Simulation summary

1. zinc-blende CoN: DFT-PBE density of states within about 0.2 eV of the Fermi level 0.743 states/eV per atom, mean Fermi velocity 4.897 10⁵ m/s